Relaxed structures from a DFT study of Be on Si's site at the 90° Shockley partial in Si (Fd-3m)

They can include metastable forms and reference structures, such as a clean host or a free molecule. Learned potentials proposed many of the starting structures, and made any amorphous part.

The defect in the dipole's cell (BeSi575, charge -2), relaxed in r2SCAN:
576
Lattice="18.8433 -18.9121 -0.0004 21.0148 18.9121 -0.0003 0 0 15.3992" pbc="T T T"
Si 16.452 -12.995 0.048
Si 23.082 -12.991 0.044
Si 18.667 -12.205 0.041
Si 25.255 -12.156 0.035
Si 11.928 -9.858 0.032
Si 14.167 -9.052 -0.001
Si 9.705 -5.789 0.047
Si 30.714 5.782 0.044
Si 32.945 6.654 0.047
Si 26.255 9.053 0
Si 28.495 9.855 0.032
Si 15.16 12.181 0.024
Si 21.749 12.213 0.039
Si 17.334 13.012 0.04
Si 23.966 12.999 0.049
Si 21.004 -16.152 0.104
Si 16.544 -15.356 0.094
Si 7.474 -6.658 0.052
Si 9.695 -3.372 0.068
Si 31.775 -2.865 0.101
Si 5.063 -2.748 0.11
Si 35.349 2.747 0.1
Si 8.648 2.898 0.128
Si 30.729 3.366 0.051
Si 4.337 3.568 0.103
Si 17.225 15.365 0.086
Si 23.866 15.359 0.094
Si 19.406 16.163 0.101
Si 37.935 -0.391 0.196
Si 2.478 0.402 0.196
Si 35.674 0.393 0.239
Si 4.736 -0.392 0.262
Si 31.331 -0.581 0.493
Si 9.091 0.62 0.532
Si 29.066 -0.609 1.416
Si 11.361 0.63 1.421
Si 15.747 -0.395 1.687
Si 18.011 0.395 1.749
Si 24.673 0.402 1.697
Si 26.374 -5.918 1.839
Si 26.44 -3.58 1.8
Si 13.15 -3.474 1.822
Si 19.904 -3.541 1.824
Si 28.654 -2.892 1.779
Si 15.451 -2.741 1.816
Si 22.14 -2.735 1.814
Si 22.414 -0.385 1.757
Si 18.289 2.745 1.811
Si 24.977 2.748 1.82
Si 11.777 2.912 1.781
Si 20.526 3.549 1.823
Si 27.279 3.477 1.821
Si 13.992 3.599 1.799
Si 14.053 5.938 1.839
Si 15.293 -9.843 1.929
Si 21.948 -9.843 1.916
Si 28.521 -9.793 1.862
Si 17.524 -9.056 1.917
Si 24.144 -9.035 1.905
Si 30.737 -6.78 1.855
Si 17.561 -6.693 1.874
Si 24.169 -6.69 1.863
Si 13.085 -5.855 1.878
Si 19.793 -5.9 1.864
Si 20.632 5.91 1.863
Si 27.339 5.858 1.88
Si 16.259 6.708 1.862
Si 22.866 6.699 1.874
Si 9.686 6.802 1.858
Si 16.278 9.053 1.902
Si 22.897 9.063 1.916
Si 11.905 9.816 1.862
Si 25.13 9.846 1.929
Si 18.475 9.859 1.914
Si 17.691 -16.145 2.025
Si 19.888 -15.352 2.022
Si 13.088 -13.024 1.98
Si 19.785 -12.995 1.971
Si 15.314 -12.214 1.967
Si 21.982 -12.198 1.963
Si 10.814 -9.029 1.958
Si 10.827 -6.623 1.96
Si 32.915 -5.969 1.959
Si 6.316 -5.886 1.982
Si 32.846 -3.636 2.019
Si 6.242 -3.514 2.022
Si 34.98 -2.755 2.031
Si 8.464 -2.649 2.03
Si 31.953 2.649 2.018
Si 5.438 2.769 2.038
Si 34.175 3.515 2.014
Si 7.566 3.662 2.04
Si 7.508 5.994 1.966
Si 29.598 6.625 1.957
Si 29.609 9.03 1.959
Si 18.434 12.214 1.958
Si 25.104 12.218 1.968
Si 20.634 13.005 1.97
Si 20.526 15.361 2.017
Si 22.725 16.152 2.027
Si 1.409 -0.398 2.116
Si 39.015 0.408 2.111
Si 34.611 -0.407 2.196
Si 5.805 0.422 2.211
Si 8.085 -0.311 2.391
Si 32.322 0.31 2.376
Si 12.376 -0.303 3.417
Si 28.057 0.306 3.42
Si 25.76 -0.393 3.594
Si 14.67 0.407 3.587
Si 29.65 -3.738 3.733
Si 16.554 -3.539 3.748
Si 23.209 -3.527 3.743
Si 18.816 -2.75 3.745
Si 25.432 -2.738 3.718
Si 12.025 -2.646 3.739
Si 19.084 -0.398 3.684
Si 21.339 0.408 3.687
Si 28.4 2.651 3.741
Si 14.999 2.751 3.715
Si 21.612 2.76 3.746
Si 17.222 3.54 3.739
Si 23.875 3.546 3.75
Si 10.774 3.76 3.733
Si 18.638 -9.843 3.847
Si 25.228 -9.821 3.835
Si 14.168 -9.051 3.85
Si 20.853 -9.048 3.836
Si 27.424 -9.044 3.79
Si 14.198 -6.669 3.808
Si 20.888 -6.689 3.794
Si 27.428 -6.723 3.77
Si 29.648 -6.044 3.771
Si 16.453 -5.902 3.794
Si 23.102 -5.884 3.783
Si 17.324 5.897 3.781
Si 23.972 5.91 3.795
Si 10.78 6.066 3.771
Si 12.999 6.744 3.769
Si 19.54 6.701 3.793
Si 26.228 6.674 3.809
Si 13.001 9.065 3.79
Si 19.569 9.06 3.834
Si 15.198 9.842 3.833
Si 21.785 9.852 3.846
Si 16.55 -15.353 3.943
Si 16.453 -12.992 3.899
Si 23.083 -12.991 3.894
Si 18.668 -12.204 3.89
Si 25.256 -12.156 3.885
Si 11.929 -9.854 3.883
Si 7.473 -6.656 3.902
Si 9.705 -5.789 3.897
Si 9.695 -3.372 3.918
Si 30.733 3.374 3.912
Si 30.716 5.79 3.895
Si 32.948 6.659 3.9
Si 26.254 9.055 3.851
Si 28.494 9.858 3.882
Si 15.163 12.177 3.881
Si 21.75 12.212 3.889
Si 17.338 13.007 3.892
Si 23.966 12.998 3.899
Si 17.234 15.36 3.948
Si 23.866 15.358 3.944
Si 21.006 -16.152 3.954
Si 31.78 -2.883 3.971
Si 5.063 -2.748 3.96
Si 37.94 -0.391 4.041
Si 2.484 0.403 4.046
Si 35.353 2.754 3.954
Si 8.648 2.898 3.978
Si 4.339 3.568 3.953
Si 19.413 16.163 3.952
Si 4.739 -0.392 4.113
Si 35.679 0.398 4.101
Si 31.339 -0.604 4.38
Si 9.09 0.619 4.383
Si 29.07 -0.613 5.284
Si 11.361 0.629 5.271
Si 15.745 -0.395 5.538
Si 24.689 0.402 5.547
Si 28.657 -2.896 5.64
Si 22.423 -0.384 5.603
Si 18.007 0.396 5.601
Si 11.777 2.912 5.632
Si 13.992 3.598 5.649
Si 28.522 -9.793 5.713
Si 30.738 -6.779 5.71
Si 17.561 -6.692 5.724
Si 24.17 -6.69 5.714
Si 13.085 -5.855 5.728
Si 19.795 -5.899 5.715
Si 26.375 -5.918 5.692
Si 26.441 -3.579 5.653
Si 13.149 -3.474 5.672
Si 19.906 -3.54 5.674
Si 15.45 -2.741 5.666
Si 22.142 -2.734 5.665
Si 18.287 2.745 5.662
Si 24.98 2.749 5.669
Si 27.283 3.477 5.678
Si 20.524 3.55 5.675
Si 14.053 5.938 5.69
Si 20.631 5.91 5.714
Si 27.34 5.859 5.73
Si 16.26 6.706 5.711
Si 22.865 6.7 5.725
Si 9.687 6.803 5.708
Si 11.905 9.817 5.713
Si 13.089 -13.023 5.832
Si 19.785 -12.994 5.822
Si 15.315 -12.213 5.818
Si 21.983 -12.197 5.813
Si 15.294 -9.841 5.779
Si 21.949 -9.843 5.766
Si 17.525 -9.055 5.767
Si 10.814 -9.028 5.809
Si 24.144 -9.034 5.755
Si 10.827 -6.622 5.81
Si 32.918 -5.972 5.815
Si 6.316 -5.886 5.833
Si 7.508 5.994 5.817
Si 29.598 6.628 5.809
Si 29.609 9.032 5.807
Si 16.279 9.05 5.753
Si 22.897 9.063 5.767
Si 25.13 9.846 5.781
Si 18.476 9.858 5.765
Si 18.436 12.212 5.812
Si 25.104 12.218 5.819
Si 20.635 13.005 5.82
Si 17.691 -16.143 5.876
Si 19.888 -15.35 5.87
Si 32.851 -3.64 5.893
Si 6.242 -3.514 5.872
Si 34.983 -2.755 5.886
Si 8.464 -2.649 5.88
Si 31.956 2.651 5.877
Si 5.438 2.769 5.889
Si 34.177 3.516 5.87
Si 7.567 3.662 5.89
Si 20.527 15.361 5.87
Si 22.726 16.152 5.877
Si 1.409 -0.399 5.961
Si 39.016 0.408 5.959
Si 34.619 -0.405 6.056
Si 5.806 0.422 6.062
Si 8.086 -0.311 6.242
Si 32.334 0.312 6.248
Si 12.375 -0.304 7.267
Si 28.072 0.306 7.295
Si 25.771 -0.392 7.448
Si 14.669 0.407 7.438
Si 19.088 -0.398 7.531
Si 21.346 0.407 7.535
Si 27.425 -9.041 7.64
Si 20.889 -6.688 7.644
Si 27.432 -6.721 7.622
Si 29.65 -6.037 7.626
Si 16.453 -5.902 7.644
Si 23.104 -5.883 7.634
Si 29.661 -3.73 7.594
Si 16.555 -3.539 7.597
Si 23.212 -3.525 7.593
Si 18.817 -2.75 7.595
Si 25.436 -2.736 7.573
Si 12.024 -2.646 7.589
Si 28.409 2.653 7.594
Si 14.999 2.751 7.566
Si 21.614 2.759 7.595
Si 17.221 3.541 7.59
Si 23.877 3.543 7.601
Si 10.774 3.76 7.583
Si 17.324 5.899 7.632
Si 23.973 5.907 7.645
Si 10.78 6.066 7.621
Si 12.998 6.746 7.62
Si 19.539 6.702 7.644
Si 13 9.067 7.642
Si 16.454 -12.992 7.75
Si 23.083 -12.991 7.744
Si 18.669 -12.203 7.74
Si 25.255 -12.155 7.735
Si 11.929 -9.854 7.733
Si 18.639 -9.842 7.697
Si 25.229 -9.821 7.685
Si 14.168 -9.05 7.7
Si 20.854 -9.047 7.686
Si 14.199 -6.669 7.658
Si 9.705 -5.789 7.747
Si 30.717 5.791 7.744
Si 26.23 6.67 7.662
Si 19.568 9.061 7.686
Si 26.255 9.053 7.701
Si 15.198 9.841 7.682
Si 21.784 9.852 7.697
Si 28.494 9.856 7.733
Si 15.164 12.173 7.736
Si 21.749 12.213 7.741
Si 17.337 13.008 7.742
Si 23.966 12.999 7.75
Si 21.005 -16.152 7.804
Si 16.549 -15.352 7.794
Si 7.473 -6.657 7.752
Si 9.694 -3.372 7.768
Si 31.789 -2.871 7.84
Si 5.063 -2.748 7.81
Si 35.354 2.752 7.81
Si 8.648 2.898 7.828
Si 30.741 3.379 7.773
Si 4.338 3.568 7.803
Si 32.949 6.659 7.753
Si 17.23 15.36 7.808
Si 23.866 15.359 7.795
Si 19.41 16.162 7.802
Si 37.944 -0.391 7.889
Si 2.478 0.402 7.896
Si 4.736 -0.392 7.962
Si 35.689 0.396 7.962
Si 9.09 0.619 8.233
Si 31.378 -0.585 8.268
Si 11.361 0.63 9.122
Si 29.104 -0.61 9.154
Si 15.747 -0.395 9.387
Si 18.01 0.395 9.449
Si 24.698 0.398 9.404
Si 26.376 -5.914 9.543
Si 26.45 -3.576 9.505
Si 13.15 -3.474 9.522
Si 19.908 -3.539 9.524
Si 28.665 -2.891 9.502
Si 15.451 -2.741 9.516
Si 22.145 -2.733 9.515
Si 22.43 -0.384 9.452
Si 18.289 2.745 9.511
Si 24.984 2.745 9.518
Si 11.777 2.912 9.482
Si 20.526 3.55 9.524
Si 27.286 3.468 9.534
Si 13.992 3.599 9.499
Si 14.053 5.938 9.54
Si 15.295 -9.84 9.629
Si 21.949 -9.843 9.616
Si 28.521 -9.793 9.564
Si 17.526 -9.054 9.617
Si 24.144 -9.033 9.605
Si 30.737 -6.775 9.566
Si 17.563 -6.691 9.573
Si 24.172 -6.688 9.564
Si 13.085 -5.855 9.578
Si 19.796 -5.898 9.564
Si 20.632 5.91 9.564
Si 27.343 5.851 9.581
Si 16.259 6.708 9.562
Si 22.866 6.699 9.575
Si 9.685 6.803 9.558
Si 16.278 9.053 9.605
Si 22.897 9.063 9.617
Si 11.902 9.821 9.564
Si 25.13 9.846 9.63
Si 18.475 9.86 9.616
Si 17.689 -16.145 9.727
Si 19.886 -15.351 9.721
Si 13.092 -13.027 9.683
Si 19.784 -12.995 9.672
Si 15.315 -12.211 9.668
Si 21.982 -12.198 9.663
Si 10.814 -9.029 9.659
Si 10.827 -6.623 9.66
Si 32.916 -5.966 9.662
Si 6.316 -5.887 9.683
Si 6.242 -3.514 9.722
Si 34.963 -2.748 9.734
Si 8.464 -2.649 9.73
Si 31.965 2.613 9.714
Si 5.437 2.769 9.738
Si 34.165 3.514 9.718
Si 7.566 3.662 9.74
Si 7.508 5.994 9.666
Si 29.6 6.624 9.66
Si 29.609 9.028 9.658
Si 18.433 12.215 9.663
Si 25.104 12.217 9.669
Si 20.633 13.006 9.671
Si 20.526 15.362 9.721
Si 22.725 16.152 9.727
Si 32.829 -3.642 9.776
Si 1.405 -0.399 9.814
Si 39.01 0.406 9.814
Si 34.59 -0.396 9.893
Si 5.803 0.421 9.911
Si 8.084 -0.311 10.091
Si 32.313 0.28 10.199
Si 12.376 -0.304 11.117
Si 28.119 0.282 11.185
Si 25.802 -0.392 11.297
Si 14.67 0.406 11.287
Si 16.555 -3.539 11.447
Si 23.218 -3.525 11.442
Si 18.817 -2.75 11.444
Si 25.441 -2.734 11.424
Si 12.025 -2.646 11.439
Si 19.089 -0.399 11.38
Si 21.346 0.407 11.381
Si 28.419 2.636 11.443
Si 14.999 2.751 11.415
Si 21.615 2.759 11.444
Si 17.222 3.541 11.44
Si 23.879 3.543 11.449
Si 10.773 3.76 11.432
Si 18.639 -9.843 11.547
Si 25.228 -9.822 11.535
Si 14.168 -9.051 11.55
Si 20.853 -9.047 11.536
Si 27.422 -9.04 11.49
Si 14.199 -6.67 11.507
Si 20.89 -6.688 11.494
Si 27.433 -6.72 11.472
Si 29.643 -6.017 11.475
Si 16.453 -5.902 11.493
Si 23.104 -5.882 11.484
Si 29.692 -3.711 11.452
Si 17.324 5.898 11.482
Si 23.974 5.907 11.494
Si 10.78 6.066 11.47
Si 12.998 6.746 11.469
Si 19.54 6.701 11.493
Si 26.23 6.671 11.509
Si 13.001 9.066 11.489
Si 19.568 9.061 11.535
Si 26.255 9.053 11.55
Si 15.197 9.845 11.534
Si 21.784 9.852 11.546
Si 16.542 -15.356 11.643
Si 16.452 -12.995 11.599
Si 23.082 -12.992 11.594
Si 18.666 -12.204 11.59
Si 25.254 -12.156 11.585
Si 11.93 -9.857 11.582
Si 7.473 -6.658 11.602
Si 9.705 -5.789 11.597
Si 9.695 -3.372 11.618
Si 30.744 3.365 11.607
Si 30.72 5.778 11.592
Si 32.947 6.656 11.6
Si 28.495 9.855 11.583
Si 15.159 12.179 11.585
Si 21.749 12.213 11.59
Si 17.332 13.015 11.592
Si 23.965 12.999 11.599
Si 17.223 15.369 11.65
Si 23.865 15.359 11.644
Si 21.003 -16.152 11.654
Si 5.063 -2.748 11.66
Si 31.767 -2.722 11.653
Si 37.93 -0.391 11.744
Si 2.477 0.402 11.746
Si 35.348 2.745 11.655
Si 8.647 2.898 11.677
Si 4.336 3.567 11.652
Si 19.406 16.164 11.652
Si 4.735 -0.392 11.812
Si 35.668 0.387 11.804
Be 31.331 -0.578 12.055
Si 9.09 0.619 12.082
Si 29.197 -0.589 13.049
Si 11.361 0.629 12.971
Si 15.747 -0.395 13.237
Si 24.694 0.397 13.238
Si 28.653 -2.852 13.335
Si 22.428 -0.385 13.298
Si 18.011 0.395 13.298
Si 11.777 2.912 13.331
Si 13.992 3.599 13.348
Si 28.522 -9.792 13.411
Si 30.739 -6.774 13.403
Si 17.562 -6.693 13.423
Si 24.17 -6.692 13.413
Si 13.085 -5.855 13.428
Si 19.794 -5.9 13.414
Si 26.371 -5.916 13.39
Si 26.456 -3.58 13.354
Si 13.15 -3.474 13.371
Si 19.907 -3.54 13.373
Si 15.451 -2.741 13.365
Si 22.144 -2.734 13.362
Si 18.289 2.745 13.361
Si 24.986 2.744 13.366
Si 20.526 3.549 13.373
Si 27.289 3.472 13.371
Si 14.053 5.938 13.389
Si 20.632 5.91 13.413
Si 27.343 5.853 13.428
Si 16.259 6.707 13.412
Si 22.867 6.699 13.423
Si 9.686 6.804 13.407
Si 11.904 9.822 13.411
Si 13.087 -13.036 13.529
Si 19.783 -12.996 13.521
Si 15.311 -12.216 13.518
Si 21.98 -12.199 13.512
Si 15.293 -9.844 13.479
Si 21.947 -9.845 13.466
Si 17.524 -9.056 13.466
Si 10.814 -9.029 13.508
Si 24.142 -9.036 13.455
Si 10.827 -6.624 13.51
Si 6.316 -5.887 13.532
Si 32.911 -5.947 13.509
Si 32.82 -3.614 13.53
Si 7.508 5.994 13.516
Si 29.601 6.621 13.504
Si 29.61 9.027 13.508
Si 16.278 9.052 13.453
Si 22.897 9.063 13.466
Si 25.13 9.846 13.479
Si 18.474 9.86 13.464
Si 18.433 12.215 13.508
Si 25.104 12.217 13.518
Si 20.633 13.006 13.52
Si 17.687 -16.146 13.576
Si 19.884 -15.352 13.571
Si 6.242 -3.514 13.572
Si 34.958 -2.737 13.58
Si 8.464 -2.649 13.579
Si 31.95 2.613 13.571
Si 5.437 2.769 13.588
Si 34.159 3.5 13.566
Si 7.566 3.662 13.59
Si 20.525 15.362 13.568
Si 22.724 16.152 13.577
Si 1.403 -0.399 13.664
Si 34.561 -0.389 13.749
Si 39.007 0.406 13.662
Si 32.243 0.262 13.827
Si 5.804 0.422 13.761
Si 8.085 -0.311 13.941
Si 12.376 -0.304 14.966
Si 28.037 0.293 14.952
Si 14.671 0.406 15.137
Si 19.089 -0.399 15.229
Si 25.753 -0.391 15.154
Si 21.346 0.407 15.23
Si 27.423 -9.043 15.339
Si 20.887 -6.69 15.344
Si 27.429 -6.723 15.317
Si 29.647 -6.04 15.319
Si 16.453 -5.903 15.343
Si 23.101 -5.885 15.332
Si 29.648 -3.736 15.272
Si 16.555 -3.539 15.296
Si 23.209 -3.528 15.292
Si 18.817 -2.751 15.293
Si 25.43 -2.738 15.265
Si 12.025 -2.646 15.288
Si 28.398 2.635 15.293
Si 14.999 2.751 15.265
Si 21.615 2.759 15.294
Si 17.222 3.54 15.289
Si 23.879 3.544 15.296
Si 10.773 3.761 15.282
Si 17.324 5.898 15.331
Si 23.974 5.908 15.343
Si 10.78 6.066 15.32
Si 12.999 6.746 15.318
Si 19.54 6.701 15.342
Si 13.001 9.067 15.337
Si 18.638 -9.844 15.396
Si 25.227 -9.822 15.384
Si 20.852 -9.049 15.385
Si 14.198 -6.67 15.357
Si 26.23 6.672 15.356
Si 19.568 9.061 15.384
Si 15.197 9.846 15.382
Si 21.785 9.852 15.396
